compound & functional & remark & result \\
\hline
amorphous 29La$_{2}$O$_{3}$·71TeO$_{2}$ & r²SCAN+rVV10 & a learned potential made the glass & density 5.633 g/cm³; Young's modulus 49.0 GPa; mean coordination of the cations 5.36; mean bond length 2.294 Å; formation energy -2.28 eV/atom \\
amorphous Sb19Se81 & a learned potential & - & density 4.725 g/cm³; number density 32.67 atoms/nm³ \\
a-Si$_{0.87}$Sr$_{0.13}$O$_{0.462}$N$_{0.939}$ & r²SCAN+rVV10 & a learned potential made the glass & density 3.098 g/cm³; Young's modulus 144 GPa; mean coordination of the cations 4.39; mean bond length 1.931 Å; formation energy -1.69 eV/atom \\
amorphous Fe$_{74}$Sc$_{14}$B$_{12}$ alloy & r2SCAN & a learned potential made the glass & density 6.454 g/cm³; mean coordination 12.1; mean bond length 2.602 Å; formation energy 0.0199 eV/atom \\
a-SiO$_{1.172}$N$_{0.552}$ & r²SCAN+rVV10 & a learned potential made the glass & density 2.575 g/cm³; Young's modulus 124 GPa; mean coordination of the cations 4.00; mean bond length 1.670 Å; formation energy -2.24 eV/atom \\
amorphous Sn67Si25W8 oxide & r²SCAN+rVV10 & a learned potential made the glass & density 5.482 g/cm³; Young's modulus 95.9 GPa; mean coordination of the cations 5.25; mean bond length 1.957 Å; formation energy -2.03 eV/atom \\
amorphous Fe$_{76}$Zr$_{8}$B$_{16}$ alloy & r2SCAN & a learned potential made the glass & density 7.294 g/cm³; mean coordination 12.1; mean bond length 2.545 Å; formation energy 0.0300 eV/atom \\
amorphous 84.4HfO$_{2}$·15.6Y$_{2}$O$_{3}$ & r²SCAN+rVV10 & a learned potential made the glass & density 8.241 g/cm³; Young's modulus 138 GPa; mean coordination of the cations 6.38; mean bond length 2.158 Å; formation energy -3.77 eV/atom \\